First-principles data

## lutetium-doped wurtzite Ga₀.₇₅Sc₀.₂₅N (2.08% of cation sites), fully relaxed Ga₃₅Sc₁₂LuN₄₈ supercell, one special quasi-random structure
LDA results
remark: not checked against measurements
electromechanical coupling factor kt²: 8.2 %

## wurtzite GaN with Sc on 50% of the cation sites, with the dopants filling adjacent basal planes in turn, stress-free, Ga24Sc24N48 cell
r²SCAN results
remark: not checked against measurements
electromechanical coupling factor kt²: 4.5 %